Simulation summary

r2SCAN+rVV10 run on cubic Pd(111) on top of monoclinic MgWO₄(010) (remark: this method failed a lab check: work of separation) finished: ideal work of separation (W_sep) = 0.871 J m⁻²